{"formula": "CsFeF4", "sg": "Pbcm", "xc": "PBEsol", "remark": "not the ground state", "unit-cell edge length a [Å]": 6.451, "lattice constant b [Å]": 7.803, "c [Å]": 7.882}
{"formula": "Y2ScRh3", "sg": "P4/mmm", "xc": "r2SCAN", "unit-cell edge length a [Å]": 3.323, "c [Å]": 10.22}